{"compound": "the reaction RuH(PF2)2(PF3)2* → RuH(PF2)2(PF3)* + PF3* on Ru(0001)", "method": "harmonic transition-state theory on r2SCAN+rVV10//rev-vdW-DF2", "remark": "the same calculation in rev-vdW-DF2 missed its lab check on barriers; a bond is so stretched that an adsorbate may be little more than its pieces; the barrier may be far too high, as the path may not begin at the reactant's lowest pose; the path may not begin at the reactant's pose", "decadic logarithm of the forward rate coefficient in s⁻¹ at 200 °C": 7.0, "decadic logarithm of the forward rate coefficient in s⁻¹ at 300 °C": 7.9, "decadic logarithm of the forward rate coefficient in s⁻¹ at 400 °C": 8.6}